Calculations on tetragonal LiBaTeF in P4/nmm with AM05 yield a calculated VBM–CBM gap of 2.6 eV.

Measurements on AgInO2 (R-3m) find a band gap of 1.9 eV (α, delafossite). Calculations on delafossite AgInO2 with HSE06 yield a calculated VBM–CBM gap of 1.6 eV.

With HISS, we obtain for trigonal Ta3CrAl2C2 in P3m1 a calculated VBM–CBM gap of 0.0 eV.

Calculations on Co5Ni3Cu2 in Amm2 with HSE06 yield a calculated VBM–CBM gap of 0.0 eV.

Calculations on hexagonal Sc3CoGa3Ge2 in P-62m (-1.5% uniaxial strain along [1-100]) with r²SCAN+rVV10 yield a calculated VBM–CBM gap of 0.0 eV.

With LDA, we obtain for monoclinic Zr2V2Si3 in C2/m a calculated VBM–CBM gap of 0.0 eV.

Calculations on orthorhombic YInPb2O7 in Imma with r²SCAN-L yield a calculated VBM–CBM gap of 0.5 eV.

With PBEsol, we obtain for Ti5WRu4 in P4/mmm (at 2 GPa) a calculated VBM–CBM gap of 0.0 eV.

Experimentally, GaSb0.5As0.5 (alloy, F-43m) has a band gap of 0.81 eV. With PBEsol+D3, we obtain for orthorhombic ordered GaSb0.5As0.5 in Cmmm (remark: doubtful: a label or description may not fit the structure that was computed) a calculated VBM–CBM gap of 0.0 eV.

Calculations on trigonal MgMnBr6 in P312 with PBEsol yield a calculated VBM–CBM gap of 0.3 eV.

Calculations on tetragonal Ti2VAu in P4/mmm with vdW-DF3-opt1 yield a calculated VBM–CBM gap of 0.0 eV.

With PBEsol, we obtain for rhombohedral Y4As3 in R-3m (at 4 GPa) a calculated VBM–CBM gap of 0.0 eV.